Computed values

| Compound | System | Theory | Mean distance from C to 3 C neighbours (for the defect's C) [Å] | Mean distance from N to 3 Si neighbours (for the defect's N) [Å] |
|---|---|---|---|---|
| beta-SiC | C-N pair (C$_{\mathrm{Si}}$–N$_{\mathrm{C}}$), 3C polytype, charge 0, C3v symmetry | PBEsol at r2SCAN's lattice | 1.553 | 1.782 |